Calculated properties

Ag8 Sn1 (space group I4/mmm) | DFT (LDA) (remark: doubtful) | density of electronic states g(E) within roughly 0.4 eV on either side of the Fermi level 0.267 states/eV per atom
Ir1 Mg4 Pt1 Sn2 (space group P$\bar{6}$m2), $\mathrm{Mn_{Ir}}$ center, 1 in every 4 substituted | hybrid DFT (HSE06) | density of electronic states g(E) within roughly 0.4 eV on either side of the Fermi level 0.240 states/eV per atom | spin polarization around the Fermi energy -23.60 % | max. atomic spin moment m$_{s}$ 4.068 Bohr magnetons
Al3 La2 Pt4 Sn1 (space group P$\bar{4}$m2), $\mathrm{Zn_{Al}}$ center (4-fold site), doped with 16.7% zinc | r²SCAN-L | density of electronic states g(E) within roughly 0.4 eV on either side of the Fermi level 0.568 states/eV per atom
Si3CGe2 (space group Imm2) | DFT (LDA) | density of electronic states g(E) within roughly 0.4 eV on either side of the Fermi level 0.086 states/eV per atom
Co2 Hf3 Zn3 (space group P31m), neutral $\mathrm{N_{i}}$ center, calculated in a cell of 24 atoms | TM | density of electronic states g(E) within roughly 0.4 eV on either side of the Fermi level 0.649 states/eV per atom
Ag1 Ga1 Te2 (space group R3m) | optB88-vdW (remark: doubtful: the average over energy may be far from the value at the Fermi level itself, and can even change the other way) | density of electronic states g(E) within roughly 0.4 eV on either side of the Fermi level 0.279 states/eV per atom
B2 PdAl (space group Pm-3m) | WC | density of electronic states g(E) within roughly 0.4 eV on either side of the Fermi level 0.315 states/eV per atom
NbW3Mo2 (space group Imma) | vdW-DF3-opt2 | density of electronic states g(E) within roughly 0.4 eV on either side of the Fermi level 0.488 states/eV per atom